First-principles data

SrCa3Pd4In2 [P1]
functional: r²SCAN
mean interatomic distance between calcium and its 15 nearest neighbouring atoms: 3.447 Å